Simulation summary

Crystal	Space group	System	Functional	Result
Na3SbO4	P-43n	-	HSE06	theoretical direct gap E_g,dir 4.110 eV
C8H7ClO2Ru	P-1, no. 2	+2% biaxial strain in the (001) plane	r2SCAN+D3(BJ)	a 6.871 Å; b lattice parameter 7.718 Å; length of lattice vector c 9.315 Å; ρ 2.002 g/cm³; mean distance to the closest neighbouring atom 1.225 Å; distance from ruthenium to the closest atom in its first coordination shell 1.860 Å
CaMgV2O7	C2	-	PBEsol	directional harmonic mean hole mass ⟨1/m_h*⟩⁻¹ 3.962 m_0; isotropic shear modulus μ (Hill approximation) 30.12 GPa; polycrystalline Young's modulus (Hill) 80.70 GPa; polycrystalline Poisson's ratio ν (Hill average) 0.340; polycrystalline longitudinal sound velocity 6.236 km/s
CaPdAl2Ge (calcium palladium aluminum germanide)	I4mm, no. 107	-	HSE06	theoretical bandgap 0.00 eV
intermetallic NbIr2Al5	I4/mmm, no. 139	-	r2SCAN	ρ 8.533 g/cm³; mean distance to the closest neighbouring atom 2.594 Å; a 4.034 Å; length of lattice vector c 14.64 Å; avg. NN distance at the Ir site (12 neighbors) 2.667 Å
PbMgSn2S4	Cmmm	-	PBEsol	enthalpy of formation -0.70 eV/atom
Lu3AlO6 (lutetium aluminum oxide)	Cmc21, no. 36	+3.6% biaxial strain in the (100) plane	PET-OMAD-S (machine-learned potential)	strain energy per atom 18.67 meV/atom; average of the two in-plane principal stresses (tension taken as positive) 6.477 GPa
intermetallic Sr4PdAg3	R-3m, no. 166	-	PBEsol	density of electronic states g(E) within roughly 0.2 eV on either side of the Fermi level 0.678 states/eV per atom; isotropic shear modulus μ (Hill approximation) 17.21 GPa; polycrystalline Young's modulus (Hill) 44.66 GPa; elastic modulus C11 59.97 GPa; elastic modulus C12 25.91 GPa; elastic modulus C13 23.97 GPa
C2H4N2S2	P21/c, no. 14	at 1 GPa	rVV10	electron band mass 1.47 m_0
intermetallic Ta5WCo6	Immm, no. 71	on the lattice of Ta5WMo6	HSE06	magnetization M 1.01 Bohr magnetons per atom
SrMoPO2	P4/mmm, no. 123	at 12 GPa	r2SCAN	density of electronic states g(E) within roughly 0.2 eV on either side of the Fermi level 0.283 states/eV per atom
intermetallic UCo4Ga	F-43m, no. 216	-	r2SCAN	density of electronic states g(E) within roughly 0.2 eV on either side of the Fermi level 1.039 states/eV per atom